{"compound": "MnClF", "space_group": "Pmmn", "method": "r²SCAN+rVV10", "E_form [eV/atom]": -2.23}
{"compound": "Ag2S3", "space_group": "Fdd2", "method": "r²SCAN+rVV10", "E_form [eV/atom]": 0.02}